DFT results

formula & case & theory & remark & intrinsic-atomic-orbital (IAO) charge of O (ground state) [e] \\
\hline
(001)Si/SiO2 structure (model no. 3) & O atom (bonded to 2 Si at 1.63 to 1.64 Å with an angle of 131°; 5.3 Å from the defect's centre; 1.6 Å into the amorphous SiO2 from the interface) at a regular Si-Si bond with added F (charge +1; 0.6 Å into the Si from the interface) in a stack & HSE06 & one small model of the interface; the passivant doesn't stay bonded at the defect; the named bond stays whole, and another breaks & -0.90 \\